Computed values

silicon at a Σ5 (001) twist boundary in body-centered cubic molybdenum, areal solute density 1.01 atoms/nm² / RPBE (remark: the same calculation in r2SCAN missed its lab check) / E$_{seg}$ at the most stable site (reference: most stable site in bulk Mo, negative = bound) -0.87 eV
atomic F adsorbed on hydroxylated β-Ga2O3(010), with 5.8 terminal OH and 5.8 bridging OH per nm², adsorbate density 0.73 nm^-2 / r2SCAN+rVV10 (remark: not checked against measurements; a bond of the surface opens) / adsorption energy (negative if bound) -2.30 eV / adsorption energy referenced to half a gas-phase F$_2$ molecule -1.44 eV
wurtzite Al$_{0.67}$Sc$_{0.33}$N(0001) film sandwiched between Ir-terminated IrAl(001) electrodes under short-circuit conditions, 8 cation planes thick, ordered alloy with zigzag chains of the rarer cation, CsCl-type IrAl strained to fit the film, abrupt single-domain model, planes counted from the interface that the polarization points away from / r2SCAN+rVV10 (remark: not checked against measurements; the electrode is strained by up to 5.7%) / polar cation–anion offset (out of plane, cation plane no. 1) 0.44 angstrom / polar cation–anion offset (out of plane, cation plane no. 2) 0.49 angstrom / polar cation–anion offset (out of plane, cation plane no. 3) 0.49 angstrom / polar cation–anion offset (out of plane, cation plane no. 4) 0.49 angstrom / polar cation–anion offset (out of plane, cation plane no. 5) 0.49 angstrom / polar cation–anion offset (out of plane, cation plane no. 6) 0.49 angstrom
gaseous W(C2H4)(CO)5, name: pentacarbonyl(ethylene)tungsten / binary-encounter-Bethe (BEB) theory on Hartree-Fock orbitals with an ωB97M-V threshold (remark: not checked against measurements; its ionization threshold is unsure; Hartree-Fock's electronic state may differ from DFT's) / electron-impact total ionization cross section (TICS) at 8 eV 0.0564 Å² / electron-impact total ionization cross section (TICS) at 10 eV 0.981 Å² / electron-impact total ionization cross section (TICS) at 12 eV 2.07 Å² / electron-impact total ionization cross section (TICS) at 15 eV 3.67 Å² / electron-impact total ionization cross section (TICS) at 20 eV 7.06 Å² / electron-impact total ionization cross section (TICS) at 30 eV 14.1 Å²
gas-phase dissociative ionization e⁻ + Mo(Me-amd)2 → Mo(Me-amd) + Me-amd⁺ (rearranged) + 2 e⁻, Me-amd: N,N'-dimethylacetamidinato / r2SCAN-D4//ωB97X-D3(BJ) (remark: not checked against measurements) / minimum energy thermochemically required for the reaction at 0 K 12.79 eV
tetragonal (P42/nmc) Hf0.5Zr0.5O2 with Ge on 6.25% of the cation sites, clamped to the polar phase's (111) plane at +2% biaxial strain, in its own lowest orientation, one quasi-random Hf15Zr15Ge2O64 cell / LDA (remark: not checked against measurements; the tetragonal cell is distorted, and is tetragonal only on average) / pseudocubic lattice parameter, shortest axis 5.016 angstrom / middle pseudocubic lattice parameter 5.072 angstrom / largest of the three pseudocubic cell lengths 5.164 angstrom
MnP-type NiSi, Co-vacancy pair (Co$_\text{Ni}$–V$_\text{Ni}$), lowest-energy structure on the migration pathway / r2SCAN (remark: a rival form or path lies close; not checked against measurements) / V$_{rel}$ -5.0 Å^3
LiIr [#187], r2SCAN-relaxed structure / LAK / mean Fermi velocity v$_F$ 8.25 ×10⁵ m/s
gaseous AuMe3(SMe2) / ωB97M-V//PBE0-D3(BJ) / ground-state multiplicity 1
ScCo2Si2 [I4/mmm], (110) top surface, current along [1-10], single crystal with fully diffuse surfaces / r2SCAN + a Boltzmann size-effect model (remark: not checked against measurements; its bulk resistivity comes from a calculation that missed its lab check) / thin-film resistivity at 295 K and 5 nm thickness 31.6 uOhm cm / thin-film resistivity at 295 K and 10 nm thickness 25.3 uOhm cm / thin-film resistivity at 295 K and 20 nm thickness 21.9 uOhm cm
gallium zinc oxide (amorphous, 1 Ga per 1 Zn), Ga atom (neighbours O at 1.83, 1.86 and 1.89 Å; H at 1.58 Å; nearest metal Zn at 2.98 Å; 1.58 Å from the defect) at an O vacancy holding one H (charge -1; as H on metal; the missing O was bonded to 2 Ga and 1 Zn; nearest metals Ga at 1.9 Å, Zn at 1.9 Å, Ga at 2.4 Å, Zn at 3.2 Å and Ga at 3.3 Å) / LAK ΔSCF on r2SCAN geometries (remark: not checked against measurements; a learned potential made the glass; metals trap two of the electrons, and in HSE06 such forms are almost never as stable as charge +1; without the cell's charged background, about 0.2 eV higher per unit of positive charge) / ΔE$_B$(Ga 2p) with respect to the pristine-film Ga average -0.24 eV
Cu (111), bare, reaction HfCp(NMe2)3 → Hf(C5H5)(NMe2)2* + NMe2* (HfCp(NMe2)3 = (cyclopentadienyl)tris(dimethylamido)hafnium) at a full inhibitor layer of acetylacetone (enol) (bound by Hacac → C5H7O2* + ½ H2; 2.7 per nm²), surface cell area 1.48 nm², p = 10 Pa / transition-state theory on r2SCAN+rVV10 (remark: not checked against measurements; a structure isn't fully relaxed; from a constrained structure, not a true saddle; the inhibitors move aside, over an unknown barrier; with estimated vibrations) / log10 of the frequency factor for reaction of the adsorbed molecule in s⁻¹ at 250 °C 9.8 / log10[k(250 °C)/s⁻¹] for the adsorbed precursor state reacting -11.2